BaSrPt₂Al₃ in Cm, No. 8 was studied in PET-MAD-S 1.6 (machine-learned potential), where its arithmetic mean of the Voigt and Reuss shear moduli equals 35.09 GPa, its Young's modulus (Voigt–Reuss–Hill average) equals 89.01 GPa, its highest phonon frequency at q = 0 for the cell used in the calculation equals 333.0 cm-1, its alloy formation enthalpy from the C2/m parent compounds Sr₂Pt₂Al₃ and Ba₂Pt₂Al₃ equals 13.77 meV atom⁻¹, its polycrystalline Poisson's ratio ν (Hill average) equals 0.268 and its polycrystalline P-wave velocity equals 3.950 km s⁻¹.
Within EAM (force field), Co₂PdPtNi₈ in C2/m, No. 12 is found to have an arithmetic mean of the Voigt and Reuss shear moduli of 70.03 GPa, a Young's modulus (Voigt–Reuss–Hill average) of 186.8 GPa, a highest phonon frequency at q = 0 for the cell used in the calculation of 305.6 cm-1, an alloy formation enthalpy from the Cmmm parent compounds CoPdNi₄ and CoPtNi₄ of 4.328 meV atom⁻¹, a polycrystalline Poisson's ratio ν (Hill average) of 0.334 and a polycrystalline P-wave velocity of 5.117 km s⁻¹.
Ti₆MoCu in I4/mmm, No. 139 was studied in EAM (force field) (remark: doubtful: it relaxed to a cell whose proportions differ from the given one's by over 8%), where its arithmetic mean of the Voigt and Reuss shear moduli equals 42.81 GPa, its Young's modulus (Voigt–Reuss–Hill average) equals 114.8 GPa, its elastic modulus C11 equals 205.2 GPa, its elastic modulus C12 equals 45.26 GPa, its elastic modulus C13 equals 109.3 GPa and its elastic modulus C33 equals 145.5 GPa.
Within PET-MAD-S 1.6 (machine-learned potential), Hf5TiSi4 in P4/m is found to have an arithmetic mean of the Voigt and Reuss shear moduli of 94.50 GPa, a Young's modulus (Voigt–Reuss–Hill average) of 227.5 GPa, a highest phonon frequency at q = 0 for the cell used in the calculation of 416.1 cm-1, an alloy formation enthalpy from the P4/mbm parent compounds Hf₃Si₂ and Ti₃Si₂ of -4.202 meV atom⁻¹, a polycrystalline Poisson's ratio ν (Hill average) of 0.204 and a polycrystalline P-wave velocity of 5.046 km s⁻¹.
Ca₂Pd₃ in Cmce, No. 64 was studied in PET-OMat-S (machine-learned potential), where its arithmetic mean of the Voigt and Reuss shear moduli equals 24.24 GPa, its Young's modulus (Voigt–Reuss–Hill average) equals 65.03 GPa, its polycrystalline Poisson's ratio ν (Hill average) equals 0.341, its polycrystalline P-wave velocity equals 4.057 km s⁻¹, its transverse wave speed cT in a polycrystalline solid equals 1.992 km s⁻¹ and its Debye temperature ΘD from the average sound velocity equals 238.7 K.
Ti₂CoAl₃ in P6₃/mmc, No. 194 was studied in MACE-MPA-0 (machine-learned potential), where its arithmetic mean of the Voigt and Reuss shear moduli equals 68.44 GPa, its Young's modulus (Voigt–Reuss–Hill average) equals 175.5 GPa, its elastic modulus C11 equals 227.2 GPa, its elastic modulus C12 equals 81.74 GPa, its elastic modulus C13 equals 95.41 GPa and its elastic modulus C33 equals 211.2 GPa.
La₈AgCu₂ in C2/m, No. 12 was studied in PET-MAD-S 1.6 (machine-learned potential), where its arithmetic mean of the Voigt and Reuss shear moduli equals 6.66 GPa, its Young's modulus (Voigt–Reuss–Hill average) equals 18.69 GPa, its polycrystalline Poisson's ratio ν (Hill average) equals 0.404, its polycrystalline P-wave velocity equals 2.461 km s⁻¹, its transverse wave speed cT in a polycrystalline solid equals 0.989 km s⁻¹ and its Debye temperature ΘD from the average sound velocity equals 107.5 K.
Nb5Rh in P2/m was studied in MACE-MPA-0 (machine-learned potential), where its arithmetic mean of the Voigt and Reuss shear moduli equals 53.76 GPa, its Young's modulus (Voigt–Reuss–Hill average) equals 148.7 GPa, its polycrystalline Poisson's ratio ν (Hill average) equals 0.384, its polycrystalline P-wave velocity equals 5.617 km s⁻¹, its transverse wave speed cT in a polycrystalline solid equals 2.442 km s⁻¹ and its Debye temperature ΘD from the average sound velocity equals 316.8 K.
Zn₃SnSe₄ in I4̄2m, No. 121 was studied in PET-OMAD-S (machine-learned potential) (remark: doubtful: the cell is unstable against strain in DFT), where its arithmetic mean of the Voigt and Reuss shear moduli equals 9.38 GPa, its Young's modulus (Voigt–Reuss–Hill average) equals 26.57 GPa, its elastic modulus C11 equals 71.83 GPa, its elastic modulus C12 equals 46.69 GPa, its elastic modulus C13 equals 44.94 GPa and its elastic modulus C33 equals 64.00 GPa.
K2MgZrSe2S2 in P2/m was studied in PET-MAD-S 1.6 (machine-learned potential), where its arithmetic mean of the Voigt and Reuss shear moduli equals 29.02 GPa, its Young's modulus (Voigt–Reuss–Hill average) equals 72.19 GPa, its highest phonon frequency at q = 0 for the cell used in the calculation equals 297.2 cm-1, its alloy formation enthalpy from the P2/m parent compounds K₂MgZrS₄ and K₂MgZrSe₄ equals 2.909 meV atom⁻¹, its polycrystalline Poisson's ratio ν (Hill average) equals 0.244 and its polycrystalline P-wave velocity equals 4.942 km s⁻¹.
Within SevenNet-l3i5+D3(BJ) (machine-learned potential), ordered In₀.₆Ga₀.₄As₀.₆P₀.₂Sb₀.₂ in Cm, No. 8 is found to have an arithmetic mean of the Voigt and Reuss shear moduli of 21.72 GPa, a Young's modulus (Voigt–Reuss–Hill average) of 57.64 GPa, a highest phonon frequency at q = 0 for the cell used in the calculation of 330.5 cm-1, an alloy formation enthalpy from the R3m parent compounds In₃Ga₂P₄Sb and In₃Ga₂As₄Sb of 3.530 meV atom⁻¹, a polycrystalline Poisson's ratio ν (Hill average) of 0.327 and an empirical Vickers hardness estimate of 3.280 GPa.
Within PET-OMat-S (machine-learned potential), SrY2Te4 in Cmcm is found to have an arithmetic mean of the Voigt and Reuss shear moduli of 16.82 GPa, a Young's modulus (Voigt–Reuss–Hill average) of 44.02 GPa, a polycrystalline Poisson's ratio ν (Hill average) of 0.309, a polycrystalline P-wave velocity of 3.397 km s⁻¹, a transverse wave speed cT in a polycrystalline solid of 1.787 km s⁻¹ and a Debye temperature ΘD from the average sound velocity of 182.0 K.
AgHg2BSe4 in I-4 was studied in DFT-PBEsol, where its arithmetic mean of the Voigt and Reuss shear moduli equals 18.43 GPa, its Young's modulus (Voigt–Reuss–Hill average) equals 50.41 GPa, its elastic modulus C11 equals 80.39 GPa, its elastic modulus C12 equals 55.11 GPa, its elastic modulus C13 equals 55.48 GPa and its elastic modulus C33 equals 78.35 GPa.
Within DFT-PBEsol, Ca₂AlTaO₆ in P2₁/c, No. 14 is found to have an arithmetic mean of the Voigt and Reuss shear moduli of 107.7 GPa, a Young's modulus (Voigt–Reuss–Hill average) of 270.7 GPa, a polycrystalline Poisson's ratio ν (Hill average) of 0.256, a polycrystalline P-wave velocity of 7.529 km s⁻¹ and a transverse wave speed cT in a polycrystalline solid of 4.310 km s⁻¹.
Within DFT-PBEsol, BeHg₃Te₄ in I4̄2m, No. 121 is found to have an arithmetic mean of the Voigt and Reuss shear moduli of 18.18 GPa, a Young's modulus (Voigt–Reuss–Hill average) of 48.16 GPa, an elastic modulus C11 of 61.16 GPa, an elastic modulus C12 of 38.34 GPa, an elastic modulus C13 of 38.36 GPa and an elastic modulus C33 of 60.10 GPa.
Within PET-MAD-S 1.6 (machine-learned potential), Ta₂WAl in P4/mmm, No. 123 is found to have an arithmetic mean of the Voigt and Reuss shear moduli of 77.51 GPa, a Young's modulus (Voigt–Reuss–Hill average) of 202.9 GPa, an elastic modulus C11 of 248.2 GPa, an elastic modulus C12 of 146.8 GPa, an elastic modulus C13 of 131.1 GPa and an elastic modulus C33 of 276.3 GPa.
Within PET-OMat-S (machine-learned potential), LaY2Mn4Sn4 in Immm is found to have an arithmetic mean of the Voigt and Reuss shear moduli of 35.60 GPa, a Young's modulus (Voigt–Reuss–Hill average) of 89.09 GPa, a highest phonon frequency at q = 0 for the cell used in the calculation of 204.6 cm-1, an alloy formation enthalpy from the Immm parent compounds La₃Mn₄Sn₄ and Y₃Mn₄Sn₄ of -2.737 meV atom⁻¹, a polycrystalline Poisson's ratio ν (Hill average) of 0.251 and a polycrystalline P-wave velocity of 4.007 km s⁻¹.
NbV5Ni2 in P-4m2 was studied in SevenNet-0 (machine-learned potential), where its arithmetic mean of the Voigt and Reuss shear moduli equals 49.77 GPa, its Young's modulus (Voigt–Reuss–Hill average) equals 136.5 GPa, its highest phonon frequency at q = 0 for the cell used in the calculation equals 245.8 cm-1, its alloy formation enthalpy from the Pm3̄n parent compounds V₃Ni and Nb₃Ni equals 34.05 meV atom⁻¹, its polycrystalline Poisson's ratio ν (Hill average) equals 0.371 and its polycrystalline P-wave velocity equals 5.835 km s⁻¹.
Fe₃Ni₅ in Cmmm, No. 65 was studied in MEAM (force field), where its arithmetic mean of the Voigt and Reuss shear moduli equals 81.39 GPa, its Young's modulus (Voigt–Reuss–Hill average) equals 212.2 GPa, its highest phonon frequency at q = 0 for the cell used in the calculation equals 295.8 cm-1, its polycrystalline Poisson's ratio ν (Hill average) equals 0.304, its polycrystalline P-wave velocity equals 5.857 km s⁻¹ and its transverse wave speed cT in a polycrystalline solid equals 3.110 km s⁻¹.
WAlSe₄ in C2/m, No. 12 was studied in DFT-r2SCAN, where its arithmetic mean of the Voigt and Reuss shear moduli equals 37.14 GPa, its Young's modulus (Voigt–Reuss–Hill average) equals 91.22 GPa, its polycrystalline Poisson's ratio ν (Hill average) equals 0.228, its polycrystalline P-wave velocity equals 3.966 km s⁻¹, its transverse wave speed cT in a polycrystalline solid equals 2.354 km s⁻¹ and its Debye temperature ΘD from the average sound velocity equals 278.0 K.
Within PET-MAD-S 1.6+D3(BJ) (machine-learned potential), Sn₃S₅Se in Cm, No. 8 is found to have an arithmetic mean of the Voigt and Reuss shear moduli of 21.70 GPa, a Young's modulus (Voigt–Reuss–Hill average) of 54.95 GPa, a highest phonon frequency at q = 0 for the cell used in the calculation of 343.2 cm-1 and a polycrystalline Poisson's ratio ν (Hill average) of 0.266.
ordered Ga₀.₇₅Al₀.₂₅As₀.₅Sb₀.₅ in Amm2, No. 38 was studied in MACE-MPA-0+D3(BJ) (machine-learned potential), where its arithmetic mean of the Voigt and Reuss shear moduli equals 27.84 GPa, its Young's modulus (Voigt–Reuss–Hill average) equals 72.34 GPa, its polycrystalline Poisson's ratio ν (Hill average) equals 0.299 and its empirical Vickers hardness estimate equals 4.203 GPa.
LiAgSb2O4 in Pm was studied in SevenNet-l3i5 (machine-learned potential) (remark: doubtful: it relaxed to a cell whose proportions differ from the given one's by over 8%), where its arithmetic mean of the Voigt and Reuss shear moduli equals 9.05 GPa, its Young's modulus (Voigt–Reuss–Hill average) equals 23.36 GPa, its highest phonon frequency at q = 0 for the cell used in the calculation equals 635.1 cm-1, its alloy formation enthalpy from the P21/m parent compounds LiSbO₂ and AgSbO₂ equals 16.62 meV atom⁻¹, its polycrystalline Poisson's ratio ν (Hill average) equals 0.290 and its polycrystalline P-wave velocity equals 2.465 km s⁻¹.
ordered Mg₀.₅Hg₀.₂₅Zn₀.₂₅S in I4̄2m, No. 121 was studied in PET-OMat-S+D3(BJ) (machine-learned potential), where its arithmetic mean of the Voigt and Reuss shear moduli equals 19.93 GPa, its Young's modulus (Voigt–Reuss–Hill average) equals 53.99 GPa, its elastic modulus C11 equals 79.01 GPa, its elastic modulus C12 equals 55.51 GPa, its elastic modulus C13 equals 53.92 GPa and its elastic modulus C33 equals 73.68 GPa.